Calculated properties

neodymium hexaboride [No. 221] was studied in PBE+D3, where its single-crystal elastic constant C33 equals 482 GPa, its single-crystal elastic constant C44 equals 70.3 GPa and its single-crystal elastic constant C66 equals 70.3 GPa. Experiment gives NdB6 (Pm-3m) a C44 of 59 GPa (single crystal, 200 K, ultrasonic).
Ti2GaN MAX phase was studied in vdW-DF3-opt2, where its unit cell dimension a equals 2.996 Å and its c-axis length equals 13.225 Å. Measurements on Ti2GaN (P63/mmc) find a = 3.004 Å (hexagonal).
Within vdW-DF-cx, Reuss's bound, as under hydrostatic pressure, titanite (calcium titanium silicate) [No. 15] is found to have a bulk modulus of 125 GPa. As measured, CaTiSiO5 (C2/c) has a bulk modulus of 131.4 GPa (titanite A2/a, isothermal, high-pressure A2/a phase, fit to data above 3.6 GPa, K' fixed at 4, high-pressure X-ray diffraction).
Cr2O3 [R-3c] was studied in RPBE, where its low-frequency dielectric constant equals 15.1. As measured, it has a static permittivity of 11.9.